Calculated properties

Zinc on the indium site in IGZO (P2/m) (with its cations ordered, in its lowest form at each charge) was studied in HSEsol (remark: not checked against measurements), where its relaxation volume for q = +1, EF at the VBM equals -2.9 Å³ and its relaxation volume for q = +1, EF at the CBM equals 0.7 Å³.